PdAgO2 in Pmmm, +1% biaxial strain in the (001) plane by BEEF-vdW -> lowest zone-center optical phonon frequency (negative if imaginary) 104.9 cm-1
Zr2V2CN3 in Pm, no. 6 by PET-MAD-S 1.6 (machine-learned potential) -> lowest zone-center optical phonon frequency (negative if imaginary) 128.7 cm-1